Relaxed structures from a DFT study of these cases:
- Ag on Ni's site in NiSi (Pnma)
- Ag on Si's site in NiSi (Pnma)
- interstitial Ag in NiSi (Pnma)
- an added Ag atom in NiSi (Pnma)
- dissolved Ag in NiSi (Pnma)
- Ag migration by the interstitial mechanism in NiSi (Pnma)
- Ag migration by the vacancy mechanism in NiSi (Pnma)

They can include metastable forms and reference structures, such as a clean host or a free molecule. Learned potentials proposed many of the starting structures, and made any amorphous part.

The perfect supercell (48 Ni and 48 Si atoms), relaxed in r2SCAN:
96
Lattice="0 0 -11.1399 0 -10.0301 -5.5699 -10.2255 0 -5.5699" pbc="T T T"
Ni -10.19 -9.195 -21.227
Si -9.314 -9.196 -19.03
Si -9.314 -5.853 -19.03
Ni -7.711 -7.524 -18.443
Ni -5.156 -7.522 -17.763
Si -6.758 -9.193 -17.175
Si -6.758 -5.85 -17.175
Si -8.588 -7.525 -16.246
Si -3.475 -7.524 -16.245
Si -8.588 -4.181 -16.245
Si -8.588 -0.837 -16.245
Ni -10.19 -9.196 -15.657
Ni -5.077 -9.195 -15.658
Ni -10.189 -5.852 -15.658
Ni -5.077 -5.852 -15.658
Ni -10.19 -2.508 -15.658
Ni -7.635 -9.193 -14.978
Ni -2.522 -9.194 -14.978
Ni -7.635 -5.85 -14.978
Ni -2.522 -5.85 -14.978
Ni -7.635 -2.507 -14.978
Si -6.032 -7.521 -14.39
Si -0.92 -7.52 -14.39
Si -6.032 -4.178 -14.39
Si -6.032 -0.834 -14.391
Si -9.314 -9.196 -13.46
Si -4.201 -9.196 -13.461
Si -9.314 -5.853 -13.46
Si -4.201 -5.853 -13.46
Si -9.314 -2.51 -13.46
Si -4.201 -2.51 -13.461
Ni -7.711 -7.524 -12.873
Ni -2.599 -7.524 -12.873
Ni -7.711 -4.18 -12.873
Ni -2.598 -4.181 -12.872
Ni -7.711 -0.837 -12.873
Ni -2.599 -0.837 -12.873
Ni -5.156 -7.522 -12.193
Ni -0.044 -7.522 -12.193
Ni -5.156 -4.178 -12.193
Ni -0.044 -4.179 -12.193
Ni -5.157 -0.836 -12.193
Si -6.758 -9.193 -11.605
Si -1.645 -9.193 -11.605
Si -6.758 -5.849 -11.605
Si -1.645 -5.85 -11.605
Si -6.758 -2.506 -11.605
Si -1.645 -2.506 -11.605
Si -8.588 -7.524 -10.676
Si -3.475 -7.525 -10.675
Si -8.588 -4.181 -10.676
Si -3.475 -4.181 -10.675
Si -8.588 -0.838 -10.675
Si -3.476 -0.838 -10.676
Ni -5.077 -9.195 -10.088
Ni -10.19 -5.852 -10.088
Ni -5.077 -5.852 -10.088
Ni -10.19 -2.508 -10.087
Ni -5.077 -2.509 -10.087
Ni -7.635 -9.193 -9.408
Ni -2.522 -9.193 -9.408
Ni -7.635 -5.85 -9.408
Ni -2.522 -5.85 -9.408
Ni -7.635 -2.507 -9.408
Ni -2.522 -2.507 -9.408
Si -6.032 -7.521 -8.82
Si -0.919 -7.521 -8.82
Si -6.032 -4.178 -8.82
Si -0.919 -4.177 -8.82
Si -6.032 -0.834 -8.821
Si -0.919 -0.834 -8.82
Si -4.201 -9.196 -7.891
Si -4.201 -5.853 -7.89
Si -9.314 -2.51 -7.89
Si -4.202 -2.51 -7.89
Ni -2.598 -7.523 -7.303
Ni -7.711 -4.18 -7.303
Ni -2.598 -4.18 -7.303
Ni -7.711 -0.837 -7.303
Ni -2.599 -0.837 -7.303
Ni -0.043 -7.522 -6.623
Ni -5.156 -4.178 -6.623
Ni -0.044 -4.178 -6.623
Ni -5.156 -0.835 -6.623
Ni -0.044 -0.835 -6.624
Si -1.646 -9.193 -6.035
Si -1.645 -5.849 -6.035
Si -6.758 -2.506 -6.035
Si -1.645 -2.506 -6.035
Si -3.475 -4.181 -5.106
Si -3.475 -0.838 -5.105
Ni -5.077 -2.509 -4.518
Ni -2.522 -2.507 -3.838
Si -0.919 -4.177 -3.25
Si -0.92 -0.834 -3.25
Ni -0.044 -0.835 -1.053
